DFT results

Within LDA, CSi$_3$(11$\bar{2}$0) surface (space group R3m, No. 160) (thickness t = 4.9 Å) is found to have a D(E) averaged from about 0.2 eV below to about 0.2 eV above E$_F$ of 0.354 states/eV per atom.